GGA-PBE predicts that Ga substituting for Al in Ti4Al2CN (space group P-3m1) (1 in 8) has an a-axis lattice constant of 3.036 angstrom, a c-axis lattice parameter of 13.61 angstrom, an average bond length at the dopant site (12 nearest neighbors) of 2.942 angstrom and a per-atom volume change ΔV/V_0 of -0.160 %.